According to PBEsol on HSE06 geometries, a titanium dopant on a silicon site (Ti_Si) in beta-trisilicon tetranitride (charge -1, spin 1/2, about Cs symmetry, nucleus: Ti with 4 N at 1.93 to 1.99 Å, part of the defect and with the most spin) (remark: transition-metal guests' couplings missed their lab check; the orbital term is left out, and may be large) has an axial component of the ⁴⁷Ti hyperfine tensor, (A∥ − a_iso)/2 of -13.0 MHz. According to ωB97X-D3(BJ), gaseous WHF2⁻ (triplet, anion of: difluorohydridotungsten) (remark: a ground state's spin is unsure) has a zero-point energy correction of 0.238 eV. According to r²SCAN, a freestanding 0.63 nm thick membrane with (110) surface orientation, made of RhAl (rhodium aluminide) (Pm3̄m, cubic) (3 monolayers) (remark: this method missed its lab check on elements' work functions) has a Φ of 4.81 eV. According to HSE06 (relaxed in HSE06), O interstitial in 3:1:1 (In:Ga:Zn) amorphous In-Ga-Zn oxide (at a site where it rests at charge 0 as a peroxide ion, with O bonded to In at 2.16 Å, In at 2.26 Å, In at 2.42 Å, and O bonded to In at 2.23 Å, In at 2.30 Å, In at 2.35 Å) (remark: a learned potential made the glass; not checked against measurements, and a related check on crystals missed; the RPA puts such levels lower in energy; one site in one model) has an Ec − ε(0/2-) of 0.43 eV. At the r2SCAN+rVV10//rev-vdW-DF2 level, the (211) surface of NbAl3 (I4/mmm) (outer planes as cut: Al/Al/Nb/Al at depths of 0.0/0.4/0.8/1.3 Å, axes: 3.8 × 3.8 × 8.6 Å) (remark: not checked against measurements) shows a work function Φ of 4.57 eV. At the r²SCAN level, an In atom (bonded to 5 O at 2.03 to 2.29 Å) in amorphous In₂O₃ (defect-free, melt-quenched sample 2) (remark: such values missed their lab check, which had only other elements; a learned potential made the glass) shows a ¹¹⁵In quadrupolar coupling constant C_Q of 268 MHz and an asymmetry parameter η of the electric field gradient tensor of 0.47. At the r²SCAN level, the vacancy-phosphorus pair (V_N–P_N) in TiN (titanium(III) nitride) (in the lowest-lying minimum on its diffusion path) (remark: a rival form or path lies close; not checked against measurements) shows a relaxation volume ΔV_rel of 11.3 Å³. According to transition-state theory on ωB97M-V//r2SCAN+rVV10, the reaction Hhfac → hfac* + H* (by O-H scission, opening one of the surface's Si-O bonds; Hhfac = hexafluoroacetylacetone (enol)) on amorphous SiO₂ with 4.1 OH/nm² (A = 1.45 nm², P = 10 Pa) (remark: r2SCAN+rVV10 missed its lab check on sticking probabilities; one patch of a glass that a learned potential made; the product can fall back, so it assumes a further step that takes 1 s; the slab has a lower form; with estimated vibrations) has a log10 of the net rate per site in s⁻¹ at 150 °C, for this reaction in the absence of competing ones of -10.7, a log10 of the net rate per site in s⁻¹ at 250 °C, for this reaction in the absence of competing ones of -11.8, a log10 of the net rate per site in s⁻¹ at 350 °C, for this reaction in the absence of competing ones of -12.6 and a log10 of the net rate per site in s⁻¹ at 450 °C, for this reaction in the absence of competing ones of -13.1.